First-principles data

We ran PBE+D3(BJ) on trigonal ordered Hg₀.₅Zn₀.₅S [P3m1, no. 156] and found that its elastic constant C13 is 50.34 GPa, its elastic constant C33 is 122.7 GPa and its elastic constant C44 is 17.35 GPa.
When trigonal C₆PbSi₅ [P31m, no. 157] is calculated with GFN1-xTB (tight binding), the elastic constant C13 is 75.23 GPa, the elastic constant C33 is 423.3 GPa, the elastic constant C44 is 93.87 GPa, the Poisson's ratio (Hill average) is 0.240, the longitudinal speed of sound in a polycrystal is 8.424 km/s and the transverse speed of sound in a polycrystal is 4.929 km/s.
When ZrWC [P3m1] is calculated with PBEsol, the elastic constant C13 is 136.6 GPa, the elastic constant C33 is 423.7 GPa, the elastic constant C44 is 55.74 GPa, the Poisson's ratio (Hill average) is 0.367, the longitudinal speed of sound in a polycrystal is 5.337 km/s and the transverse speed of sound in a polycrystal is 2.445 km/s.
We ran PBEsol on hexagonal C₂TaV [P-6m2, no. 187] and found that its elastic constant C13 is 218.8 GPa, its elastic constant C33 is 505.4 GPa, its elastic constant C44 is 110.2 GPa, its Poisson's ratio (Hill average) is 0.302, its longitudinal speed of sound in a polycrystal is 6.947 km/s and its transverse speed of sound in a polycrystal is 3.699 km/s.
We ran PBEsol on CoGa2 [P4/mmm] and found that its elastic constant C13 is 96.57 GPa, its elastic constant C33 is 263.4 GPa, its elastic constant C44 is 45.82 GPa, its Poisson's ratio (Hill average) is 0.299, its longitudinal speed of sound in a polycrystal is 5.150 km/s and its transverse speed of sound in a polycrystal is 2.757 km/s.
We ran PBE on trigonal AlN₃ScY [P3m1, no. 156] and found that its elastic constant C13 is 87.61 GPa, its elastic constant C33 is 411.8 GPa, its elastic constant C44 is 119.7 GPa, its Poisson's ratio (Hill average) is 0.243, its longitudinal speed of sound in a polycrystal is 8.465 km/s and its transverse speed of sound in a polycrystal is 4.932 km/s.
When InAlPAs [P3m1] is calculated with PBEsol, the elastic constant C13 is 37.02 GPa, the elastic constant C33 is 140.0 GPa, the elastic constant C44 is 27.46 GPa, the Poisson's ratio (Hill average) is 0.289, the Vickers hardness (empirical estimate) is 5.075 GPa and the longitudinal speed of sound in a polycrystal is 5.149 km/s.
When rhombohedral Mg₂O₆SiTi [R3, no. 146] is calculated with LDA, the elastic constant C13 is 89.99 GPa, the elastic constant C33 is 302.0 GPa, the elastic constant C44 is 94.30 GPa, the Poisson's ratio (Hill average) is 0.266, the longitudinal speed of sound in a polycrystal is 9.248 km/s and the transverse speed of sound in a polycrystal is 5.224 km/s.
We ran PBE on tetragonal ordered Sc₀.₅In₀.₅N [P4/nmm, no. 129] and found that its elastic constant C13 is 122.6 GPa, its elastic constant C33 is 279.6 GPa, its elastic constant C44 is 130.7 GPa, its Poisson's ratio (Hill average) is 0.238, its longitudinal speed of sound in a polycrystal is 7.170 km/s and its transverse speed of sound in a polycrystal is 4.203 km/s.
When hexagonal La₂SSe₂ [P-6m2, no. 187] is calculated with PBE+D4, the elastic constant C13 is 12.22 GPa, the elastic constant C33 is 124.2 GPa, the elastic constant C44 is 5.33 GPa, the Poisson's ratio (Hill average) is 0.409, the longitudinal speed of sound in a polycrystal is 3.782 km/s and the transverse speed of sound in a polycrystal is 1.482 km/s.
We ran PBE on rhombohedral ordered AlP₀.₅As₀.₅ [R3m, no. 160] and found that its elastic constant C13 is 37.30 GPa, its elastic constant C33 is 149.4 GPa, its elastic constant C44 is 38.27 GPa, its Poisson's ratio (Hill average) is 0.257, its Vickers hardness (empirical estimate) is 6.545 GPa and its longitudinal speed of sound in a polycrystal is 6.649 km/s.
We ran PBE on trigonal ordered Cs₀.₅Na₀.₅I [P-3m1, no. 164] and found that its elastic constant C13 is 7.19 GPa, its elastic constant C33 is 24.31 GPa, its elastic constant C44 is 6.54 GPa, its Poisson's ratio (Hill average) is 0.303, its longitudinal speed of sound in a polycrystal is 2.183 km/s and its transverse speed of sound in a polycrystal is 1.160 km/s.
When trigonal PtTe₂ [P-3m1, no. 164] is calculated with vdW-DF-cx, the elastic constant C13 is 46.69 GPa, the elastic constant C33 is 59.06 GPa, the elastic constant C44 is 37.72 GPa and the Poisson's ratio (Hill average) is 0.288.
When ScZn2 [I4/mmm] is calculated with PBEsol, the elastic constant C13 is 71.34 GPa, the elastic constant C33 is 125.7 GPa, the elastic constant C44 is 72.89 GPa, the Poisson's ratio (Hill average) is 0.267, the longitudinal speed of sound in a polycrystal is 4.990 km/s and the transverse speed of sound in a polycrystal is 2.812 km/s.
When SrAs2O6 [P-31m] (on the lattice of CaAs2O6) is calculated with PBE, the elastic constant C13 is 93.74 GPa, the elastic constant C33 is 172.6 GPa, the elastic constant C44 is 67.94 GPa, the Poisson's ratio (Hill average) is 0.300, the longitudinal speed of sound in a polycrystal is 6.938 km/s and the transverse speed of sound in a polycrystal is 3.706 km/s.
When hexagonal In₂O₅Zn₂ [P6₃/mmc, no. 194] is calculated with PBE, the elastic constant C13 is 80.25 GPa, the elastic constant C33 is 199.7 GPa, the elastic constant C44 is 42.03 GPa, the Poisson's ratio (Hill average) is 0.353, the longitudinal speed of sound in a polycrystal is 5.618 km/s and the transverse speed of sound in a polycrystal is 2.679 km/s.
When CdBe2N2 [P-3m1] is calculated with PBEsol, the elastic constant C13 is 119.4 GPa, the elastic constant C33 is 334.0 GPa, the elastic constant C44 is 40.87 GPa, the Poisson's ratio (Hill average) is 0.325, the longitudinal speed of sound in a polycrystal is 6.934 km/s and the transverse speed of sound in a polycrystal is 3.530 km/s.
When trigonal SeSnTe [P3m1, no. 156] (keeping the ZrSeTe lattice) is calculated with PBE+D3(BJ), the elastic constant C13 is 24.52 GPa, the elastic constant C33 is 56.14 GPa, the elastic constant C44 is 14.26 GPa and the Poisson's ratio (Hill average) is 0.341.
When HgMgS2 [P3m1] is calculated with PBEsol, the elastic constant C13 is 42.43 GPa, the elastic constant C33 is 88.82 GPa and the elastic constant C44 is 13.70 GPa.
When trigonal SSeZr [P3m1, no. 156] is calculated with rev-vdW-DF2, the elastic constant C13 is 8.79 GPa, the elastic constant C33 is 40.05 GPa, the elastic constant C44 is 11.58 GPa and the Poisson's ratio (Hill average) is 0.217.
When Mn6AuAlC2 [P4/mmm] is calculated with PBEsol, the elastic constant C13 is 101.3 GPa, the elastic constant C33 is 380.4 GPa, the elastic constant C44 is 87.29 GPa and the largest spin moment on one atom is 2.614 μB.
We ran GFN1-xTB (tight binding) on rhombohedral B₂NP [R3m, no. 160] and found that its elastic constant C13 is 94.00 GPa, its elastic constant C33 is 579.8 GPa and its elastic constant C44 is 161.2 GPa.
When hexagonal AlGaInP₃ [P6₃mc, no. 186] is calculated with PBEsol, the elastic constant C13 is 39.47 GPa, the elastic constant C33 is 165.1 GPa, the elastic constant C44 is 33.03 GPa, the Poisson's ratio (Hill average) is 0.277, the Vickers hardness (empirical estimate) is 6.171 GPa and the longitudinal speed of sound in a polycrystal is 5.868 km/s.
When tetragonal AlNbRu₂ [P4/mmm, no. 123] is calculated with PBE, the elastic constant C13 is 144.4 GPa, the elastic constant C33 is 396.4 GPa, the elastic constant C44 is 99.50 GPa, the Drude plasma energy (mean over directions) is 3.764 eV, the Drude plasma energy (in the basal plane) is 4.269 eV and the Drude plasma energy (along c) is 2.461 eV.